crystal  space group  system  theory  remark  result
decomposition of Ni(CH2CHCH2)2* to Ni(CH2CHCH2)(CH2CHCH)* + H* over Ni/Si-terminated NiSi(111) in the presence of coadsorbed CH3 (5.2 nm⁻²)  -  periodic surface cell of 1.16 square nanometres  rev-vdW-DF2  the surface itself rearranges; the layer rearranges into a higher form than its reference, and a lower one may exist  transition-state C–H bond length for the bond being broken 1.38 angstrom; ν_imag of the transition state (magnitude, slab frozen) 1064 1/cm; net charge on the adsorbate at the saddle point (Bader partitioning) -1.88 e; E_ZPE(TS) − E_ZPE(IS) -0.13 eV
As substituting for Si at the metastable form of the coincidence interface of Si-terminated NiSi2(111) with O-terminated α-quartz SiO2(0001)  -  one solute atom per 0.88 nm², matched at 7:4 surface cells, rotated by 19.1°, SiO2 strained by 2.4% and 2.4%  GGA-PBEsol  the same calculation in r2SCAN missed its lab check; an idealized interface, with no sites tried inside the SiO2; the partner has distorted; the clean interface may be only metastable; the fracture surfaces are metastable; the conductor would break within itself first; the bare oxygen-rich face may have a lower form  ΔW_sep per solute atom (Rice-Wang), solute on the NiSi2 fracture surface, negative for embrittlement -0.55 eV
theta-aluminium oxide  -  Cl_O–V_O pair, lowest-energy state along the hop path  DD-r²SCAN  a rival form or path lies close; not checked against measurements  lowest principal value of the force dipole tensor at defect charge q = +1, Fermi level at the top of the valence band (positive when it dilates the crystal) 5.0 eV; intermediate principal double-force moment of the defect (elastic dipole, positive = expansive), charge +1, Fermi level at the top of the valence band 7.2 eV; highest elastic dipole principal value for the defect with charge +1, Fermi level at the top of the valence band (expansion positive) 16.6 eV
amorphous Ga-Zn-O with Ga:Zn = 1:5  -  Zn atom (with a share of the trapped electrons; neighbours O at 1.89 and 1.93 Å; nearest metal Ga at 2.45 Å; 1.57 Å from the defect) at an O vacancy (charge 0; the missing O was bonded to 1 Ga and 2 Zn; nearest metals Zn at 1.6 Å, Zn at 1.6 Å, Ga at 1.6 Å, Zn at 3.2 Å and Zn at 3.4 Å)  r²SCAN  such values missed their lab check; a learned potential made the glass  nuclear quadrupole coupling constant C_Q of ⁶⁷Zn 35.3 MHz; asymmetry ηQ of the quadrupole coupling tensor 0.33
Ru  Fm-3m  in tension along [110], other stresses relaxed  GGA-PBEsol  not checked against measurements; in r2SCAN an instability sets in before the peak  engineering strain at the peak of the tensile stress–strain curve 15 %
reaction SiH3CH3* → SiH2CH3* + H* on Ru/Si-terminated CsCl-type RuSi(110) precovered with 13.4 O per nm²  -  periodic surface cell of 0.97 square nanometres  harmonic transition-state theory on optB88-vdW//rev-vdW-DF2  the same calculation in rev-vdW-DF2 missed its lab check on clean surfaces' barriers; the layer has a lower arrangement that the search missed; the surface itself rearranges; counts from the reactant's rearranged layer; the top may be too high, as its layer is in a higher form than the reactant's; may include a further rebuilding of the surface; the barrier may be too low, as DFT didn't follow the whole path  log10(reaction probability per collision from the gas) at 300 °C, site blocking by the layer ignored -13.2
Ge4SeS3  P-1  interstitial C, an ordered alloy  r²SCAN+rVV10 with HSE06 band edges  a lower state may be missing; a charge may not be stable  E(+2/+1) - E_VBM 0.24 eV; E_CBM - E(+2/+1) 1.38 eV; E(+1/0) - E_VBM 0.44 eV; E_CBM - E(+1/0) 1.17 eV; E(0/-1) - E_VBM 0.47 eV; E_CBM - E(0/-1) 1.15 eV
reaction Ir(C2H4)2(acac)* → Ir(C2H4)(acac)* + C2H4* on Ir(111) precovered with 5.6 NH per nm²  -  1.61 nm² cell, acac: acetylacetonate  harmonic transition-state theory on rev-vdW-DF2  this method missed its lab check on clean surfaces' barriers; the layer has a lower arrangement that the search missed; the layer rearranges into a higher form than its reference, and a lower one may exist; the search may have missed a lower arrangement of the layer; any barrier to entering the layer is left out; may be too fast, as any rise to the separated fragments isn't counted  log10(reaction probability per collision from the gas) at 300 °C, site blocking by the layer ignored -3.2
first Si-Ge hydrolysis transition state (SiGe cluster model Si(GeH3)(OH)2-GeH3, aqueous)  -  1 further explicit water, in pure water, direct path with no adduct; at this point: Si-O forms, Si-Ge breaks and H transfer  ωB97M-V/SMD//B3LYP-D4  -  bond order (Wiberg) of the Si–Ge linkage to the departing fragment 0.18; IAO charge on the central Si atom 1.50 e; IAO partial charge of the leaving germanium atom -0.37 e; WBI of the forming Si–O bond 0.56
beta-gallia  C2/m  N_O–V_O pair, first O site 4-coordinate by Ga, mean 2.01 Å, second O site 3-coordinate by Ga, mean 1.87 Å, spin-only moments 1 μB (charge 0) and 0 μB (charge -1), charge 0 in a higher-lying local minimum  HSE06 + one-dimensional multiphonon theory  one charge is never the lowest (negative U); such values missed their lab check badly, and real capture can be far faster  direct non-radiative multiphonon capture cross-section for electrons at 300 K, defect initially in charge state 0 3.3e-14 cm²; direct non-radiative multiphonon capture cross-section for electrons at 150 K, defect initially in charge state 0 2.8e-14 cm²; direct non-radiative multiphonon capture cross-section for electrons at 450 K, defect initially in charge state 0 3.7e-14 cm²; direct multiphonon rate coefficient for electron capture at T = 300 K into the defect with initial charge q = 0 7.5e-07 cm³/s; activation energy of the electron capture cross-section near 300 K, charge state 0 0.01 eV
reaction [Ca(C5H7O2)(H2O)5]⁺ ⇌ [Ca(C5H7O2)(OH)(H2O)3] + H2O + H⁺ in aqueous solution  -  ligand, in any protonation state: acetylacetonate  ωB97M-V/SMD//B3LYP-D4 with 12 explicit outer waters  this method missed its lab check; the method's mean absolute error on like measurements is 1.6 log units  acid dissociation exponent at 25 °C 13.6; standard-state reaction Gibbs free energy (25 °C) 77.5 kJ mol⁻¹
2×1-reconstructed silicon (001) surface passivated with hydrogen  -  reaction CH3(g) + H* → CH4(g) (abstraction by a radical) at a surface Ge atom next to Ge, computational cell spanning 2.36 nm^2  HSE06-D3(BJ)//r²SCAN+rVV10 with a ωB97M-V cluster correction  not checked against measurements  reactant Ead (negative for exothermic adsorption) -0.15 eV; reaction energy from separated reactants to separated products -1.57 eV; reaction energy from isolated reactants to adsorbed products (before desorption) -1.71 eV; gaseous product desorption energy 0.13 eV